Simulation summary

[r2SCAN meta-GGA] MgGa2Se4 (magnesium gallium selenide) (Fd-3m, #227): ΔHf = -0.78 eV/atom
[r2SCAN meta-GGA] Cd3Zn2STe4 (Imm2) (remark: without LO-TO splitting): maximum zone-center phonon frequency (no LO-TO splitting) = 247 cm-1
[PET-OMAD-S (machine-learned potential)] hcp metallic lithium: Voigt–Reuss–Hill shear modulus = 4.49 GPa, isotropic Young's modulus in the Voigt–Reuss–Hill (VRH) scheme = 12.07 GPa, single-crystal elastic constant C11 = 18.71 GPa, single-crystal elastic constant C12 = 13.21 GPa, single-crystal elastic constant C13 = 6.33 GPa, single-crystal elastic constant C33 = 26.61 GPa; vs measured: Li (Im-3m): Young's modulus 11.47 GPa; Li (bcc, Im-3m): shear modulus 4.3 GPa
[PET-OMat-S (machine-learned potential)] ordered ZnS0.6Te0.4 (C2, #5), [010] axis strained uniaxially by -1.5%: strain energy Es = 0.759 meV atom⁻¹, uniaxial tensile stress (negative in compression) = -0.691 GPa